Simulation summary

compound & space group & case & method & calculated lowest direct band-gap energy E$_{dir}$ [eV] \\
\hline
monoclinic In$_6$Se$_5$S & Cm, no. 8 & sheet, 1 layer thick & PBE0@PBE & 3.132 \\